Calculated properties

SCAN+rVV10 predicts that MgCdTeSe (space group Cc) (remark: doubtful: it includes the strain energy of another functional's geometry) has an energy of formation of -0.9 eV/atom.

r2SCAN+D3(BJ) gives a neutral Cu vacancy (11-fold site) in Cu2Te (space group C2/m) (24-atom cell) a density of states within about 0.4 eV of the Fermi level of 0.260 states/eV per atom.

BLYP predicts that phosphorus on the nitrogen site (P_N) (2-fold site) in KN2O2SF5 (space group P21/m) (on 1 of 8 sublattice sites) (remark: doubtful: it includes the strain energy of another functional's geometry) has a substitution energy of -1.0 eV.

r2SCAN meta-GGA predicts that UAl2 (space group Fd-3m) has a density of states within about 0.4 eV of the Fermi level of 1.496 states/eV per atom, a spin polarisation near the Fermi level of 58.66 % and a largest spin moment on one atom of 2.408 μB.

HSE06 hybrid DFT gives niobium on the gallium site (Nb_Ga) in chalcopyrite CuGaSe2 (on 1 of 10 sublattice sites) a computed widest gap near the Fermi level of 1.124 eV, a computed gap between filled and empty levels of 1.124 eV, a net spin moment of the cell of 2 μB and a largest spin moment on one atom of 1.435 μB. Measurements on undoped CuGaSe2 (chalcopyrite, I-42d) find a band gap of 1.7 eV (298 K).

HSE06 hybrid DFT predicts that a freestanding sheet of AlB2N3 (space group P63/mcm) (5-layer) has an electron affinity of 1.5 eV.

DFT-LDA gives the (110) surface of SrH4N2 (space group I41/amd) (5.8 Å thick film) an ionization energy of 4.1 eV.

CHGNet 0.3.0 (machine-learned potential) gives AgCu6 (space group Immm) a volume of 13 Å³/atom.

WC gives RbAlS2 (space group C2) (remark: doubtful: it includes the strain energy of another functional's geometry) an energy of formation of -1.4 eV/atom.

HSE06 hybrid DFT predicts that neutral interstitial silver (Ag_i) in RbAgI2 (space group I-4m2) (36-atom supercell, referenced to the pure elements) (remark: doubtful: it includes the strain energy of another functional's geometry) has a defect formation energy of 2.2 eV.

DFT (PBEsol) predicts that the (110) surface of Ta2CN (space group Cmc21) (8.2 Å thick film) has a surface energy of 3.1 J/m2.

SG4 gives the (100) surface of Pd8AuIn2 (space group C2/m) (13.4 Å thick film) a density of states within about 0.2 eV of the Fermi level of 0.637 states/eV per atom.

DFT (PBEsol) predicts that the (100) surface of LaNb2Al4 (space group I4/mmm) (14.0 Å thick film) has a work function of 4.2 eV.

r2SCAN meta-GGA gives the (11-20) surface of LaSeF (space group P63/mmc) (8.4 Å film) an electron affinity of 2.7 eV.

r2SCAN meta-GGA gives CuIr2Al4 (space group P4/mmm) a density of 8.927 g/cm³, a mean distance to the nearest neighbour of 2.556 Å, a lattice constant a of 5.882 Å, a lattice constant c of 5.977 Å and a mean distance from Cu to its 8 nearest neighbours of 2.561 Å.

r2SCAN+D3(BJ) gives phosphorus on the tellurium site (P_Te) (site 3 of 3) in ZrTe3 (space group P21/m) (on 1 of 24 sublattice sites) a substitution energy of 1.6 eV.